First-principles data

When Zr$_2$YNaO$_6$ (Pmm2) is calculated with SevenNet-l3i5 (machine-learned potential), the mean atomic volume is 15.4 Å³ per atom.
We ran SevenNet-l3i5+D3(BJ) (machine-learned potential) on Y$_2$GeSiO$_7$ (C2/m) (ordered C2/m structure with 100% unlike-atom pairs) and found that its Hill shear modulus is 49.15 GPa, its aggregate Young's modulus Y (VRH) is 130.8 GPa, its largest normal-mode wavenumber at the simulation cell's Brillouin-zone center is 994.8 1/cm and its total energy with respect to the Cm-ordered phase is 0.298 meV per atom.
When a sheet of VTa$_3$Se$_8$ is calculated with GGA-PBE, the D(E) averaged from about 0.2 eV below to about 0.2 eV above E$_F$ is 0.390 states/eV per atom and the spin polarisation in the vicinity of the Fermi level is -14.66 %.
When tetragonal VPbO$_3$ ((001) in-plane biaxial strain of +2.25%) is calculated with PW91, the largest local magnetic moment (spin contribution) is 0.899 μ_B.